First-principles data

compound  space group  system  method  mean surface energy [J/m²]  mean tensile surface stress averaged over directions [N/m]
Nb₃CrB₇(010) surface  No. 63  outermost layer 2 B, subsurface 2 Nb  r²SCAN  2.66  4.1
Nb2Cr4Si5  Ibam  (010) surface, ending in Si over CrSi and, on the other side, ending in CrSi over Nb  r²SCAN  1.99  2.6
Mn₁₃Si₃(001) surface  No. 99  outermost layer 4 Mn, subsurface Mn₂Si and, on the other side, outermost layer Mn, subsurface 2 Si, Mn, 4 Mn and Mn  r²SCAN  1.85  0.6
Ca4Ag3Bi  R-3m  (0001) surface, ending in half a plane of Ag over Ca  r²SCAN  0.66  0.8